Computed values

At the WC level, NaAgGa2Te4 (space group I-4) (-2.25% biaxial strain in the (001) plane) shows a strain energy per atom of 3.145 meV/atom and an average in-plane normal stress (+ tensile, − compressive) of -0.721 GPa.
According to r2SCAN, AlBNAs (space group R3m) (-2% isotropic strain within the (11-20) plane) has a strain energy per atom of 12.81 meV/atom and an average in-plane normal stress (+ tensile, − compressive) of -8.387 GPa.
According to r2SCAN, CuBiOTe (space group P4/nmm) (+1.5% strain applied along the [100] axis) has a strain energy per atom of 1.441 meV/atom and a uniaxial stress (+ tensile, − compressive) of 1.518 GPa.
According to PBEsol, wurtzite magnesium selenide (+2.4% isotropic strain within the (10-10) plane) has a strain energy per atom of 5.791 meV/atom and an average in-plane normal stress (+ tensile, − compressive) of 1.512 GPa.
At the rev-vdW-DF2 level, Hf2ZrS2Se4 (space group C2/m) (-3% biaxial (001) strain at constant perpendicular cell length) shows a strain energy per atom of 13.72 meV/atom and an average in-plane normal stress (+ tensile, − compressive) of -3.270 GPa.
According to SG4, ZrGeO4 (space group Cmmm) (-0.75% biaxial strain in the (001) plane) has a strain energy per atom of 1.634 meV/atom and an average in-plane normal stress (+ tensile, − compressive) of -2.823 GPa.
At the vdW-DF-cx level, YZrIr2Al (space group I-4m2) (+2.4% strain applied along the [001] axis) (remark: doubtful) shows a strain energy per atom of 4.953 meV/atom.
According to MACE-MPA-0 (machine-learned potential), CdInAsS (space group R3m) (+1.5% strain applied along the [0001] axis) has a strain energy per atom of 1.584 meV/atom and a uniaxial stress (+ tensile, − compressive) of 1.208 GPa.
At the r2SCAN+rVV10 level, LaYO4 (space group P1) (+4.5% biaxial (010) strain at constant perpendicular cell length) shows a strain energy per atom of 40.81 meV/atom and an average in-plane normal stress (+ tensile, − compressive) of 9.268 GPa.
According to rVV10, SbNTe (space group P21/c) (+3% biaxial strain in the (001) plane) has a strain energy per atom of 1.351 meV/atom and an average in-plane normal stress (+ tensile, − compressive) of 0.224 GPa.
At the r2SCAN level, RbNa2SbO4 (space group I-42m) (+2% isotropic strain within the (001) plane) shows a strain energy per atom of 3.760 meV/atom and an average in-plane normal stress (+ tensile, − compressive) of 1.762 GPa.
According to MACE-MPA-0 (machine-learned potential), Cs2CdS2 (space group Ibam) (-1.6% isotropic strain within the (010) plane) has a strain energy per atom of 2.382 meV/atom and an average in-plane normal stress (+ tensile, − compressive) of -0.670 GPa.